DFT results

1. ZnAlC (space group F-43m): r2SCAN+SOC DOS at E$_F$ 0.516 states/eV per atom, ⟨v$_F$⟩ 7.206 10⁵ m/s
2. Sn$_4$AsF$_4$Cl (space group Cm), +1% equibiaxial strain in (010): HSE06@PBE calculated band gap E$_g$ 1.00 eV
3. ScCdInO$_4$ (space group R3m), at a pressure of 7.5 GPa: HSE06+D3(BJ)-ATM calculated band gap E$_g$ 2.87 eV
4. BiSb$_3$Se$_6$ (space group R3m): PET-OMat-S+D3(BJ) (machine-learned potential) wavenumber of the lowest-lying optical phonon at the Brillouin zone centre (negative if imaginary) 20.50 cm⁻¹